First-principles data

rev-vdW-DF2 predicts that ring-closed CH(SiCl3)CHCHCHCH adsorbed on the silicon-terminated (110) face of Mo5Si3 (remark: this method missed its lab check) has an E_ads (negative if bound) of -1.70 eV and a formation energy with HCl(g), SiH4(g), CH4(g) and H2(g) as reference species of 1.74 eV.

r2SCAN+rVV10 predicts that EtSH adsorbed on hydroxylated α-Al2O3(1-102), with 4.1 terminal OH and 4.1 bridging OH per nm² (molecular adsorbate, areal density 0.82 nm⁻²) (remark: not checked against measurements; at best metastable, as a reacted form is lower in r2SCAN+rVV10) has an adsorption energy E_ads (negative = exothermic) of -1.19 eV.

HSE06-D3//r2SCAN+rVV10 predicts that acetic acid adsorbed on hydroxylated tetragonal SrTiO3(001), SrO-ended, with 3.3 OH that bridge two Sr and 3.3 lattice OH per nm² (molecular adsorbate, areal density 0.83 nm⁻²) (remark: not checked against measurements; the real surface's reconstruction is left out; the surface is metastable, as it has a lower form; at best metastable, as a reacted form is lower in r2SCAN+rVV10; a bond of the surface opens) has an adsorption energy E_ads (negative = exothermic) of -1.34 eV.

rev-vdW-DF2 predicts that Al(acac)I2 adsorbed on Al-terminated NiAl(100) (acac: acetylacetonate) (remark: this method missed its lab check) has an E_ads (negative if bound) of -3.75 eV and an E_form (ref. Al(s), CH4(g), H2O(g), HI(g), H2(g)) of -2.33 eV.

RPBE-D3//r2SCAN+rVV10 predicts that CO adsorbed on bare NiO(100) (coverage 0.73 per nm², intact) (remark: not checked against measurements; no Hubbard U) has an adsorption energy E_ads (negative = exothermic) of -0.85 eV.

HSE06-D3//r2SCAN+rVV10 predicts that CO on bare Ge(111)-(2×2) featuring adatoms and rest atoms (molecular adsorbate, areal density 0.60 nm⁻²) (remark: the same calculation in r2SCAN+rVV10 missed its lab check; at best metastable, as a reacted form is lower in r2SCAN+rVV10) has an adsorption energy E_ads (negative = exothermic) of -0.23 eV.

RPBE gives HBr adsorbate on the clean (0001) surface of rhenium (molecular adsorbate, areal density 0.95 nm⁻²) (remark: the same calculation in r2SCAN+rVV10 missed its lab check; at best metastable, as a reacted form is lower in r2SCAN+rVV10) an adsorption energy E_ads (negative = exothermic) of 0.01 eV.

RPBE//rev-vdW-DF2 predicts that SiH3N(CH3)2 on Si-terminated NbSi2(10-12) with 6.5 Br atoms per nm² preadsorbed (1.53 nm² surface supercell) (remark: the same calculation in rev-vdW-DF2 missed its lab check on clean surfaces; the surface itself rearranges) has an E_ads (negative if bound) of 0.16 eV.

r2SCAN+rVV10//rev-vdW-DF2 predicts that the CH3 adsorbate on the Si termination of NiSi2(111) with an existing CH2CHCH2 adlayer (5.2 CH2CHCH2 nm⁻²) (1.15 nm² surface supercell) (remark: the same calculation in rev-vdW-DF2 missed its lab check on clean surfaces; the surface itself rearranges; the layer has a lower arrangement that the search missed; the search may have missed a lower arrangement of the layer) has an E_ads (negative if bound) of -2.14 eV and a change in adsorbate binding energy from the clean surface (positive = weakened, negative = strengthened) of 0.57 eV.

RPBE//rev-vdW-DF2 gives Si2H6 adsorbed on Ru(10-15) precovered with 2.4 Me-amd per nm² (1.69 nm² cell, Me-amd: N,N'-dimethylacetamidinate) (remark: the same calculation in rev-vdW-DF2 missed its lab check on clean surfaces; an adsorbate has partly split; an adsorbed state may be short-lived; it may split as it lands) an E_ads (negative if bound) of -1.53 eV.

r2SCAN+rVV10 predicts that octafluorocyclobutane adsorbed on bare GaN(10-10) (molecular adsorbate, areal density 1.01 nm⁻²) (remark: not checked against measurements) has an adsorption energy E_ads (negative = exothermic) of -0.55 eV.

r2SCAN+rVV10//rev-vdW-DF2 predicts that CH3 on Mo(321) with 6.3 preadsorbed Br atoms per nm² (1.11 nm² surface supercell) (remark: the same calculation in rev-vdW-DF2 missed its lab check on clean surfaces) has an E_ads (negative if bound) of -2.15 eV and a change in adsorbate binding energy from the clean surface (positive = weakened, negative = strengthened) of 0.68 eV.